Computed values

DD-RSH-CAM gives W at an interstitial site in 4H-silicon carbide (remark: a lower state may be missing; this method missed its lab check on levels) a zero phonon line (electron capture at charge +2) of 2.03 eV, a relaxation energy (electron capture at charge +2) of 0.50 eV, a mean phonon energy (electron capture at charge +2) of 72 meV, a lower bound on the Huang Rhys factor (electron capture at charge +2) of 6.9, a classical barrier to nonradiative capture (electron capture at charge +2) of 1.19 eV and an emission peak if radiative (electron capture at charge +2) of 1.54 eV. r²SCAN with HSE06 band edges predicts that Na on Al's site in YAl3N4 (Cm) (an ordered alloy, on the 2a site with 4 N neighbours at a mean 1.95 Å) has a zero phonon line (electron capture at charge -1) of 2.20 eV, a relaxation energy (electron capture at charge -1) of 0.56 eV, a mean phonon energy (electron capture at charge -1) of 66 meV, a lower bound on the Huang Rhys factor (electron capture at charge -1) of 8.5, a classical barrier to nonradiative capture (electron capture at charge -1) of 1.21 eV and an emission width at 300 K (electron capture at charge -1) of 0.49 eV.